{"formula": "hydroxyl-covered monoclinic ZrO2(-111) with a bridging OH density of 4.5 × 10¹⁴ cm⁻²", "case": "surface Zr atom (bonded to 6 O, and to Cl of the adsorbate; 1.6 Å below the adsorbate-free surface's top heavy atom) beside the adsorbed product of the step O-H* + O-HfCl3* → (O)2HfCl2* + HCl (earlier: HfCl4 binds at O-H and loses Cl as HCl), surface coverage 0.75 nm⁻²", "xc": "HSE06 ΔSCF on r2SCAN+rVV10 geometries", "remark": "its lab check passed, but had no case like this; its calibration, in a metal, may not carry over; the product may have lower forms; less sure for a transition metal in a compound", "Zr 3d5/2 BE (vs. E_vac of the adsorbate-free surface, one-point calibration to experiment) [eV]": 185.83}